First-principles data

chlorine-passivated α-Al2O3(0001), 5.1 terminal Cl + 5.1 bridging OH per nm², N atom (in C4H12NSi; bonded to 2 C and Si, and to Al of the surface) of the adsorbed product of the step O-H* + SiH2(NEt2)2 → O-SiH2(NEt2)* + HNEt2, coverage 0.73 × 10¹⁴ cm⁻² by r2SCAN on r2SCAN+rVV10 geometries (remark: the product may have lower forms) => ground-state Bader charge of N -1.55 e, final-state partial charge on N from Bader analysis, including the charge of the core hole -1.36 e, number of electrons gained by the adsorbate on core-hole formation from Bader analysis, which overestimates the charge transfer 0.21
SeZn, substitutional Sn impurity at the Zn site, M_tot = 1 μ_B at q = +1, M_tot = 0 μ_B at q = 0 by hybrid DFT (HSE06) (remark: such energies were too low in their lab check) => vertical emission energy for radiative capture of an electron by the defect in charge state +1 0.50 eV, vertical photoionisation energy for electron release from charge state 0 1.33 eV, vertical emission energy for radiative hole capture at charge state 0 1.09 eV, vertical photoionisation energy for hole release from charge state +1 1.92 eV
monoclinic ZrO2 (P21/c), interstitial N, net spin 1 μB at charge +2 and 0 μB at charge +1 by HISS (remark: the host also self-traps holes; such barriers missed their lab check, and real ones can be far lower) => classical barrier to hole trapping by the defect in charge state +1, from configuration-coordinate curves 0.14 eV, Marcus barrier height for hole trapping at the defect with charge +1 0.06 eV
the reaction SiH3Cl* → SiH2Cl* + H* on Si-terminated NbSi2(10-12) precovered with 7.8 CH3 per nm², 1.53 nm² cell by rev-vdW-DF2 (remark: the surface itself rearranges; the layer rearranges into a higher form than its reference, and a lower one may exist; may include a further rebuilding of the surface) => d_TS(Si-H), breaking bond 2.18 Å, magnitude of the TS imaginary frequency with the slab atoms held fixed 330 1/cm, net charge on the adsorbate at the saddle point (Bader partitioning) -0.75 e, ZPE correction to E_a,fwd -0.05 eV
substitutional La on the Mo site in amorphous MoN, sample mean, one value per site by DFT (r2SCAN) (remark: not checked against measurements; a learned potential made the glass; some hops differ from the host atom's; sites were chosen for an easy hop of the host's atom) => attractive interaction energy with a neighbouring Mo vacancy (negative if repulsive) 1.90 eV
(001)-oriented monoclinic HfO2 on amorphous SiO2, Hf atom (bonded to 4 O at 1.95 to 2.24 Å and 1 Hf at 3.16 Å; 1.7 Å from the defect's centre; 1.0 Å into the monoclinic HfO2 from the interface) at an O vacancy (charge -1; spin moment 1 μB; 0.8 Å into the monoclinic HfO2 from the interface) in a stack by HSE06 ΔSCF (remark: atoms' shifts narrowly missed their lab check; one small model of the interface; the mean of any spin-split line; includes a move of the unpaired electrons, which photoemission may not show; the frozen core made Hf's shifts 21% too large in test molecules) => Hf 4f BE shift vs. the mean BE inside defect-free m-HfO2 -1.61 eV
unpassivated hexagonal La2O3(0001), etch step *OH + *OH → *O + H2O(g) (H2O forming from OH and a neighbouring OH; once the site has reacted with 2 HF), A_cell = 1.20 nm² by HSE06-D3(BJ)//r2SCAN+rVV10 (remark: not checked against measurements; a higher saddle may lie on the way; other bonds change too; the initial surface may have a lower form; the saddle covers only a later part of the step) => ΔE‡ 0.76 eV, overall E_a (max. rise from any state to a later one, incl. desorption) 1.28 eV
CuAu-type As2GaIn, substitutional S impurity at the As site adjacent to an In vacancy defect, In and Ga in alternate (001) planes (the real alloy is mostly random), charge -2, Cs symmetry, local vibrational mode: the only one by PBEsol at r2SCAN's lattice (remark: may lie within the host's longitudinal optical band) => harmonic frequency calculated in the 64-atom host supercell with one k-point 274 1/cm
C interstitial near SiO2 on polar-face 4H-SiC, 2.1 Å into the amorphous SiO2 from interface 1, the Si face, (0001), of 4H-SiC against SiO2, bonded to 1 O at charge +2, bonded to 1 H + 1 O + 1 Si at charge -1 by HISS (remark: one site in one model; a metastable level in HSE06; the defect moves or rebonds away from this site; the same calculation in HSE06 missed its lab check) => +1/0 trap level above the valence band edge of 4H-SiC 0.66 eV
3-atom Zn cluster on bare β-Si3N4(0001), adsorption only, no surface reaction by r2SCAN+rVV10 (remark: this method missed its lab check; the surface is metastable, as it has a lower form) => E(heaped or upright) − E(flat-lying) 2.26 eV
interstitial Ag in amorphous LaAlO3, net charge +1, Fermi energy at midgap, cell average over ground-state sites by r2SCAN+rVV10 on r2SCAN geometries (remark: not checked against measurements; a learned potential made the glass) => solution energy with respect to elemental bulk Ag 1.20 eV, formation energy with μ_Ag set to the energy of an isolated Ag atom -1.97 eV
H transfer from adsorbed CH3CHCH2 to the Si/Ti-terminated C54-TiSi2(131) surface (unit cell with a < b < c) to give CH3CHCH* and H* by rev-vdW-DF2 (remark: not checked against measurements) => reaction energy with each species adsorbed separately -0.09 eV
α-quartz SiO2 (P3221), P on Si's site next to P on Si's site, net spin 0 μB at charge +2 and 1 μB at charge +1 by DFT (r2SCAN) (remark: one charge is never the lowest (negative U); the pair isn't bound at some charges; such values missed their lab check) => Franck–Condon relaxation energy in charge state +2 after a vertical transition from charge state +1 3.60 eV
SiH2CH3 adsorbed on a silicon-terminated NiSi2(111) slab precovered with 15.6 nickel atoms per nm², slab cell with a surface area of 1.15 nm² by RPBE//rev-vdW-DF2 (remark: the same calculation in rev-vdW-DF2 missed its lab check on clean surfaces) => formation energy relative to CH4(g), SiH4(g) and H2(g) -0.58 eV, ΔE_ads relative to the clean surface (positive = weaker adsorption) -0.65 eV
MoO2Cl* dissociation into MoO2* and Cl* on Si-terminated Mo3Si(110) with 8.9 preadsorbed O atoms per nm², slab cell with a surface area of 1.35 nm² by rev-vdW-DF2 (remark: the layer has a lower arrangement that the search missed; the surface itself rearranges; the layer rearranges into a higher form than its reference, and a lower one may exist) => d_TS(Mo-Cl), breaking bond 3.98 Å, magnitude of the TS imaginary frequency with the slab atoms held fixed 60 1/cm, net charge on the adsorbate at the saddle point (Bader partitioning) -2.13 e, ZPE correction to E_a,fwd -0.01 eV
(001)-oriented polar orthorhombic Hf0.5Zr0.5O2 (space group Pca2_1) between short-circuited nitrogen-terminated TiN(111) electrodes, 8 cation planes thick, ordered alloy, rock-salt TiN strained to fit the film, abrupt single-domain model, polarization counted from cubic fluorite, with 1 O added for each outermost cation at its top interface, polarized toward the top interface by TASK on r2SCAN+rVV10 geometries (remark: not checked against measurements; an electrode reconstructed) => out-of-plane internal field E_int in the film (positive if parallel to the polarization) 0.9 MV/cm
amorphous In2O3 (a-In2O3), 10 non-hydroxyl O atoms (those within 4 Å of the defect) at interstitial H (charge +1; as a hydroxyl; nearest metals In at 2.5 Å, In at 2.6 Å, In at 2.7 Å, In at 2.8 Å and In at 3.0 Å) by DFT (r2SCAN) (remark: not checked against measurements; a learned potential made the glass; without the cell's charged background, about 0.2 eV higher per unit of positive charge) => average initial-state O 1s BE shift vs. the same atoms in the defect-free cell 0.08 eV
cubic GaSb (F-43m), compressed along the [111] axis, cell otherwise free to relax by DFT (r2SCAN) (remark: past the first instability in r2SCAN) => interatomic distance of the most elongated Ga-Sb neighbor pair at 16% strain in compression 2.658 Å, interatomic distance of the most elongated Ga-Sb neighbor pair at 18% strain in compression 2.665 Å, interatomic distance of the most elongated Ga-Sb neighbor pair at 20% strain in compression 2.680 Å
gas-phase dissociative ionization e⁻ + MgCl(NMe2) → MgCl + NMe2⁺ (rearranged) + 2 e⁻ by B2GP-PLYP-D3(BJ)//ωB97X-D3(BJ) (remark: not checked against measurements) => 0 K thermochemical limit for the reaction 8.56 eV
amorphous indium gallium zinc oxide with an atomic ratio of In:Ga:Zn = 10:1:1, In atom (bonded to 6 O; 3.89 Å from the defect) at interstitial H (charge -1; as H on metal; nearest metals In at 1.9 Å, In at 2.0 Å, Zn at 2.5 Å, In at 3.0 Å and In at 3.6 Å) by DFT (r2SCAN) (remark: such values missed their lab check, which had only other elements; a learned potential made the glass; usually not the lowest form at this charge; the sign means little, as η is near 1) => C_Q (e²qQ/h) of ¹¹⁵In -169 MHz, quadrupolar asymmetry parameter η_Q 0.97
clean Mo(110) surface, band of the antisymmetric C-H stretch of CH3 bonded to In (2 modes per cell) at the reacting site after the step InMe3 → InMe2* + Me*, 1.1 nm² per periodic cell by DFT-PBEsol (remark: not checked against measurements; the product may have lower forms) => IR band intensity per simulation cell (electric field along the surface normal) 0.1 km/mol
transition state for O penetration into the Sc-terminated ScSi(010) surface, axes c < a < b, the most weakly bound atom of an adsorbed layer of 10.3 O atoms/nm² (6 per cell), with the others left on the surface, between its most stable site on the surface and that up to 2.15 Å deep by rev-vdW-DF2 (remark: the saddle leads to a state with another adatom moved) => Δz of O from the topmost clean-surface atoms (positive outward) -0.54 Å, O–Si NN distance 1.73 Å, O–Sc NN distance 2.08 Å, distance d_O–O to the nearest neighbouring O of the overlayer 2.50 Å, partial charge on O from Bader analysis -1.48 e
H2F3⁻-mediated cleavage of the Si–O bond of Si(OH)2-O in cyclic Si(OH)2O(SiH2O), a molecular model of strained SiO2, in water, 3 additional explicit water molecules, 1 M etchant, associative mechanism by ωB97M-V/C-PCM//B3LYP-D4 (remark: this method missed its lab check; in ωB97M-V/SMD it lies below a neighboring minimum, so is no barrier from that side) => ΔG_TS2 (Si-O breaking + H transfer, T = 25 °C, relative to the free reactants) -23.3 kJ mol⁻¹
interstitial carbon in the subsurface region of stepped Rh(211), 1.4 C nm⁻², minimum-energy site for 2.15 Å ≤ depth ≤ 4.3 Å by rev-vdW-DF2 => vibrational wavenumber of C in the frozen host (lowest of its three modes) 569 1/cm, C vib. freq. (fixed host, 2nd highest of 3 modes) 573 1/cm, C vib. freq. (fixed host, max. of 3 modes) 574 1/cm
rocksalt PbSe (Fm-3m), substitutional C impurity at the Pb site, dopant-favourable growth limit, (Δμ_C, Δμ_Pb) = (0, -1.33) eV with respect to the elements by r2SCAN+rVV10 with HSE06 band edges (remark: a lower state may be missing; not checked against measurements) => energy of formation for net charge +1 with the electron chemical potential at the VBM 3.96 eV
gas-phase protolysis Ru(C2H5)Cp(CO)2 + CH3SH → Ru(CH3S)Cp(CO)2 + C2H6 by r2SCAN-D4//ωB97X-D3(BJ) (remark: the same calculation in ωB97M-V missed its lab check on transition metals' reaction enthalpies) => enthalpy change from reactants to products at 298 K -79.7 kJ mol⁻¹
one Al adatom on strained Ni(111) (ε_xx = ε_yy = +1.5%) by r2SCAN+rVV10 (remark: this method missed its lab check on metal adatoms) => adatom adsorption energy, E_ads = E(slab+atom) − E(slab) − E(atom) -4.177 eV
amorphous HfO2 on amorphous InGa3Zn2O8, O atom (bonded to 1 H at 0.97 Å and 1 In at 2.09 Å with an angle of 106°; bonded to the added H; 2.6 Å into the amorphous InGa3Zn2O8 from the interface) at a Ga vacancy with added 3 H (charge 0; 2.5 Å into the amorphous InGa3Zn2O8 from the interface) in a stack by hybrid DFT (HSE06) (remark: one small model of the interface) => q_O (IAO, ground state) -0.80 e
SiH2I2* → SiH2I* + I* on a RuSi(110) slab (CsCl type, Ru/Si-terminated) with a preadsorbed O coverage of 12.3 nm⁻², slab cell with a surface area of 0.97 nm² by harmonic transition-state theory on optB88-vdW//rev-vdW-DF2 (remark: the same calculation in rev-vdW-DF2 missed its lab check on clean surfaces' barriers; the layer has a lower arrangement that the search missed; the surface itself rearranges; counts from the reactant's rearranged layer; the search may have missed a lower arrangement of the layer; may include a further rebuilding of the surface) => log10 of the reactive sticking probability at 300 °C, assuming no blocking by the layer -10.8
surface reaction Ir(cyclo[C(CH2CH2)CHCHCHCH])_ads → Ir_ads + cyclo[C(CH2CH2)CHCHCHCH]_ads on Ir(100) by harmonic transition-state theory on RPBE//rev-vdW-DF2 (remark: the surface itself rearranges; the barrier may be far too high, as the path may not begin at the reactant's lowest pose; only an estimate, as no saddle converged) => base-10 logarithm of the per-site reverse rate constant in s⁻¹ at 300 °C and unit coverages 6.3
amorphous indium gallium zinc oxide with an atomic ratio of In:Ga:Zn = 2:3:1, In atom (neighbours O at 2.06, 2.17, 2.25 and 2.25 Å; nearest metal Zn at 2.94 Å; 3.85 Å from the defect) with the most spin in its sphere at an O vacancy with one H 6.0 Å away (charge 0; as H on metal; the missing O was bonded to 1 In and 2 Ga; the metals nearest to the vacant site are In at 2.0 Å, Zn at 2.2 Å, Ga at 2.5 Å, Ga at 3.0 Å and In at 3.1 Å) by LAK on r2SCAN geometries (remark: not checked against measurements; a learned potential made the glass; the isotropic part lacks core polarization; this form is never the stable one in HSE06) => Fermi contact term for ¹¹⁵In 4414 MHz, ¹¹⁵In A-tensor principal value (smallest by absolute value) 4316 MHz, intermediate-magnitude principal value of the ¹¹⁵In hyperfine tensor 4316 MHz, ¹¹⁵In HFCC (largest-magnitude principal component) 4609 MHz
h-BN (P6_3/mmc), substitutional Be impurity at the B site adjacent to a N vacancy defect, at the measured lattice, charge +1, spin 1/2, about Cs symmetry, nucleus: N with 3 B at 1.38 to 1.48 Å, 1.38 Å from the atom with the most spin, mean of 2 alike, the higher in isotropic coupling's size of 2 such by r2SCAN on HSE06 geometries (remark: this charge is never the stable one) => N↑ − N↓ in the atom's Voronoi cell 0.028 electrons